Computed values

Q: What does HSE06+SOC give for conduction electrons in ZnP$_{2}$ (space group #33)?
A: The Seebeck coefficient at 600 K and a carrier concentration of 1e+18 cm⁻³ is -613 uV/K, the Seebeck coefficient at 600 K and a carrier concentration of 1e+19 cm⁻³ is -416 uV/K, the Seebeck coefficient at 600 K and a carrier concentration of 1e+20 cm⁻³ is -226 uV/K and the Seebeck coefficient at 600 K and a carrier concentration of 1e+21 cm⁻³ is -78 uV/K.

Task: estimate the r2SCAN+SOC result for holes in KB5O6(OH)4·2H2O (space group Aea2) (remark: The holes are so heavy that they may hop rather than move in bands, which the calculation assumes).
Answer: Seebeck coefficient at 600 K and a carrier concentration of 1e+18 cm⁻³ 760 uV/K, Seebeck coefficient at 600 K and a carrier concentration of 1e+19 cm⁻³ 561 uV/K, Seebeck coefficient at 600 K and a carrier concentration of 1e+20 cm⁻³ 363 uV/K and Seebeck coefficient at 600 K and a carrier concentration of 1e+21 cm⁻³ 161 uV/K

Q: What does HSE06+SOC give for holes in Y$_{6}$NiBr$_{10}$ (space group #2)?
A: The Seebeck coefficient at 600 K and a carrier concentration of 1e+18 cm⁻³ is 659 uV/K, the Seebeck coefficient at 600 K and a carrier concentration of 1e+19 cm⁻³ is 469 uV/K, the Seebeck coefficient at 600 K and a carrier concentration of 1e+20 cm⁻³ is 273 uV/K and the Seebeck coefficient at 600 K and a carrier concentration of 1e+21 cm⁻³ is 91 uV/K.

Q: What does r2SCAN+SOC give for electrons in BeCdSi2As4 (space group I-4)?
A: The Seebeck coefficient at 600 K and a carrier concentration of 1e+18 cm⁻³ is -623 uV/K, the Seebeck coefficient at 600 K and a carrier concentration of 1e+19 cm⁻³ is -426 uV/K, the Seebeck coefficient at 600 K and a carrier concentration of 1e+20 cm⁻³ is -240 uV/K and the Seebeck coefficient at 600 K and a carrier concentration of 1e+21 cm⁻³ is -106 uV/K.

Q: What does HSE06+SOC give for holes in wurtzite GaAs (space group P63mc)?
A: The Seebeck coefficient at 600 K and a carrier concentration of 1e+18 cm⁻³ is 503 uV/K, the Seebeck coefficient at 600 K and a carrier concentration of 1e+19 cm⁻³ is 313 uV/K, the Seebeck coefficient at 600 K and a carrier concentration of 1e+20 cm⁻³ is 155 uV/K and the Seebeck coefficient at 600 K and a carrier concentration of 1e+21 cm⁻³ is 60 uV/K.

Task: estimate the HSE06+SOC result for holes in Al3AsTe3 (space group Cm).
Answer: Seebeck coefficient at 600 K and a carrier concentration of 1e+18 cm⁻³ 623 uV/K, Seebeck coefficient at 600 K and a carrier concentration of 1e+19 cm⁻³ 425 uV/K, Seebeck coefficient at 600 K and a carrier concentration of 1e+20 cm⁻³ 230 uV/K and Seebeck coefficient at 600 K and a carrier concentration of 1e+21 cm⁻³ 55 uV/K

Q: What does r2SCAN+SOC give for conduction electrons in 1T-ZrS$_{2}$ (space group #164) (remark: The undoped crystal's own electrons and holes change the coefficient by 10 μV/K or more up to 10¹⁸ per cm³ at 900 K, and the second set's often at heavier doping and lower temperature too. Those values hang on the gap, and on giving electrons and holes the same relaxation time. r2SCAN usually makes a gap too narrow. HSE06 gives these bands a gap of 1.66 eV)?
A: The Seebeck coefficient at 600 K and a carrier concentration of 1e+18 cm⁻³ is -703 uV/K, the Seebeck coefficient at 600 K and a carrier concentration of 1e+19 cm⁻³ is -505 uV/K, the Seebeck coefficient at 600 K and a carrier concentration of 1e+20 cm⁻³ is -311 uV/K and the Seebeck coefficient at 600 K and a carrier concentration of 1e+21 cm⁻³ is -141 uV/K.

Q: What does HSE06+SOC give for holes in Sr5Ge2N6 (space group C2/c)?
A: The Seebeck coefficient at 600 K and a carrier concentration of 1e+18 cm⁻³ is 682 uV/K, the Seebeck coefficient at 600 K and a carrier concentration of 1e+19 cm⁻³ is 484 uV/K, the Seebeck coefficient at 600 K and a carrier concentration of 1e+20 cm⁻³ is 288 uV/K and the Seebeck coefficient at 600 K and a carrier concentration of 1e+21 cm⁻³ is 109 uV/K.

Task: estimate the HSE06+SOC result for electrons in Na2ZnSiO4 (space group Pc).
Answer: Seebeck coefficient at 600 K and a carrier concentration of 1e+18 cm⁻³ -478 uV/K, Seebeck coefficient at 600 K and a carrier concentration of 1e+19 cm⁻³ -282 uV/K and Seebeck coefficient at 600 K and a carrier concentration of 1e+20 cm⁻³ -112 uV/K

Task: estimate the HSE06+SOC result for conduction electrons in CaP (space group #189).
Answer: Seebeck coefficient at 600 K and a carrier concentration of 1e+18 cm⁻³ -597 uV/K, Seebeck coefficient at 600 K and a carrier concentration of 1e+19 cm⁻³ -401 uV/K, Seebeck coefficient at 600 K and a carrier concentration of 1e+20 cm⁻³ -225 uV/K and Seebeck coefficient at 600 K and a carrier concentration of 1e+21 cm⁻³ -103 uV/K

Task: estimate the HSE06+SOC result for holes in AgIn(SeO4)2 (space group C2/m) (remark: The holes are so heavy that they may hop rather than move in bands, which the calculation assumes).
Answer: Seebeck coefficient at 600 K and a carrier concentration of 1e+18 cm⁻³ 788 uV/K, Seebeck coefficient at 600 K and a carrier concentration of 1e+19 cm⁻³ 589 uV/K, Seebeck coefficient at 600 K and a carrier concentration of 1e+20 cm⁻³ 390 uV/K and Seebeck coefficient at 600 K and a carrier concentration of 1e+21 cm⁻³ 188 uV/K

Task: estimate the r2SCAN+SOC result for electrons in BeCdSn2As4 (space group I-4) (remark: The undoped crystal's own electrons and holes change the coefficient by 10 μV/K or more up to 10¹⁸ per cm³ at 900 K, and the second set's often at heavier doping and lower temperature too. Those values hang on the gap, and on giving electrons and holes the same relaxation time. r2SCAN usually makes a gap too narrow. HSE06 gives these bands a gap of 0.77 eV).
Answer: Seebeck coefficient at 600 K and a carrier concentration of 1e+18 cm⁻³ -330 uV/K, Seebeck coefficient at 600 K and a carrier concentration of 1e+19 cm⁻³ -202 uV/K and Seebeck coefficient at 600 K and a carrier concentration of 1e+20 cm⁻³ -109 uV/K